When Mg3Zn3S2Se4 (Cm) is calculated with revPBE0, the computed E_gap is 3.78 eV. When ordered Sn0.1Ge0.3Si0.6 (I-4m2) is calculated with DFT-HSE06, the computed E_gap is 0.87 eV.